MnFe2Nb2O8 (C2/c); r²SCAN; maximum spin magnetic moment on a single atom 4.520 μB
GeSiO4 (I41md); GGA-PBE; lattice parameter a 6.168 Å; c-axis lattice parameter 5.605 Å; ρ$_{calc}$ 5.131 g/cm^3; mean distance to the closest neighbouring atom 1.799 Å
CaZrSb2 (R-3m), on the lattice of CaZrBi2; TPSS; density of electronic states g(E) within roughly 0.2 eV on either side of the Fermi level 0.247 states/eV per atom; Fermi velocity averaged over the Fermi surface 5.582 10⁵ m/s
Cs3Cl2Br (Immm), -1.2% uniaxial strain along [100]; GGA-PBE; average electron effective mass 0.41 m_0
SrEuTi$_{2}$O$_{6}$ (Fm-3m), pressurized to 3 GPa; GGA-PBEsol; density of states at the Fermi level 0.420 states/eV per atom; spin polarisation of the electronic states near the Fermi level 64.50 %; maximum spin magnetic moment on a single atom 6.465 μB
Fe6SnGe2Si3 (P3m1); GGA-PBEsol; mean atomic volume 13.5 Å^3/atom
In$_{4}$GaAlN$_{6}$ (Cm), +2% uniaxial deformation along [001], cell otherwise fixed; GFN1-xTB (tight binding); strain-induced change in total energy 2.356 meV atom⁻¹; uniaxial tensile stress (negative in compression) 2.370 GPa
scandium(III) chloride (R-3), +4.5% biaxial (0001) strain at constant perpendicular cell length; r²SCAN+rVV10 (remark: without LO-TO splitting); top zone-centre optical mode 334 cm-1
Na4SiGeO6 (Cm), at 3 GPa; PBEsol0; theoretical band gap 5.79 eV
BaNiFeF$_{7}$ (C2); r²SCAN; maximum spin magnetic moment on a single atom 4.260 μB
Al$_{3}$P$_{2}$Sb (P3m1); PET-OMat-S (machine-learned potential); heat of formation -0.39 eV/atom
HfRuNiSi2 (I-4m2); GGA-PBE; density of electronic states g(E) within roughly 0.2 eV on either side of the Fermi level 0.449 states/eV per atom
ScAuGe (P4$_{2}$22); GGA-PBE; density of electronic states g(E) within roughly 0.4 eV on either side of the Fermi level 0.693 states/eV per atom; ΔE vs. F-43m order 392.1 meV atom⁻¹
Cs$_{3}$BrI$_{2}$ (P4/mmm); LDA; softest optical mode frequency at q = 0 (negative if unstable) 32.26 cm-1
Si5C3Ge2 (I-4m2); GGA-PBE; heat of formation 0.24 eV/atom
WSiGeO$_{6}$ (P2); LDA; heat of formation -2.16 eV/atom